Calculated properties

amorphous InGaZnO4 of low density (5.53 g/cm³), O atom (neighbours Zn at 1.96 Å (which has 4 O), In at 2.10 Å (4 O), In at 2.28 Å (5 O), In at 2.33 Å (5 O); 2.72 Å from the defect) at an O vacancy (charge +1; the missing O was bonded to 4 In; nearest metals In at 2.2 Å, In at 2.3 Å, In at 2.5 Å, In at 2.5 Å and Ga at 3.5 Å) | HSE06 on r2SCAN geometries (remark: not checked against measurements; a learned potential made the glass; this form is never the stable one in HSE06) | isotropic ¹⁷O hyperfine coupling -58.8 MHz | principal ¹⁷O hyperfine value (smallest in size) -48.9 MHz | principal ¹⁷O hyperfine value (middle in size) -49.1 MHz | principal ¹⁷O hyperfine value (largest in size) -78.3 MHz